Computed values

According to LDA, the (110) surface of MnZn (space group Pm-3m) (10.4 Å film) (remark: doubtful: it includes the strain energy of another functional's geometry) has a surface energy σ of 2.19 J m-2.